{"formula": "hydroxylated m-ZrO2(-111) slab carrying 4.5 bridging OH per nm²", "case": "reaction [C4H9S]* + Hf(NMe2)4 → NMe2* + [C4H9S]Hf(NMe2)3 (Hf(NMe2)4 = tetrakis(dimethylamido)hafnium) at a full inhibitor layer of butanethiol (bound by BuSH + OH* → C4H9S* + H2O; 3.0 per nm²), less one molecule per cell,, 1.33 nm² cell", "xc": "rev-vdW-DF2//r2SCAN+rVV10", "remark": "not checked against measurements", "ΔE, separated reactants → separated products [eV]": 0.71}
{"formula": "loss of one I atom from adsorbed AlFI to the surface, forming AlF* and I*, on Al-terminated Al3Ti(110)", "xc": "RPBE//rev-vdW-DF2", "remark": "this method puts whole depositions too far uphill", "ΔEr (each adsorbed species calculated separately) [eV]": 0.23}